{"formula": "C6H12", "sg": "P21/c", "case": "pressure: 2 GPa", "xc": "vdW-DF-cx", "remark": "doubtful", "orientationally averaged effective hole mass (harmonic average) [mₑ]": 2.173}
{"formula": "CsHgN3O6", "sg": "R3", "case": "-4.5% equibiaxial strain in (0001)", "xc": "WC", "remark": "doubtful", "orientationally averaged effective hole mass (harmonic average) [mₑ]": 1.261}
{"formula": "HfSiO4", "sg": "Cmmm", "case": "-2.4% biaxial strain in the (010) plane", "xc": "r2SCAN", "orientationally averaged effective hole mass (harmonic average) [mₑ]": 1.686, "average of the two in-plane principal stresses (tension taken as positive) [GPa]": -22.37}
{"formula": "ordered HfS1.5Se0.5", "sg": "C2/m", "xc": "rev-vdW-DF2", "orientationally averaged effective hole mass (harmonic average) [mₑ]": 0.317}